{"compound": "Y(NH2)3 (yttrium amide)", "space_group": "P63", "method": "r2SCAN+D3", "net moment [μB per atom]": 0.00}
{"compound": "NbC (niobium carbide)", "space_group": "R-3m", "method": "r2SCAN", "net moment [μB per atom]": 0.00}
{"compound": "YHgPb", "space_group": "P-62m", "method": "r2SCAN", "net moment [μB per atom]": 0.00}
{"compound": "Ge2P2S6", "space_group": "Pc", "method": "r2SCAN+rVV10", "net moment [μB per atom]": 0.00}
{"compound": "LaIrSi2", "space_group": "Cmcm", "method": "r2SCAN", "net moment [μB per atom]": 0.00}
{"compound": "Li3VS4", "space_group": "I-42m", "method": "r2SCAN", "net moment [μB per atom]": 0.00}
{"compound": "SbCl3 (antimony trichloride)", "space_group": "R3c", "method": "PBE+D3", "net moment [μB per atom]": 0.00}
{"compound": "TlCuZrS3", "space_group": "Cmcm", "method": "r2SCAN", "net moment [μB per atom]": 0.00}